First-principles data

I4/mmm In(101) on P6/mmm BaAg5(0001) was studied in r2SCAN+rVV10, where its work of separation equals 1.59 J/m², its shortest distance across equals 2.91 Å and its contact potential equals -0.23 eV.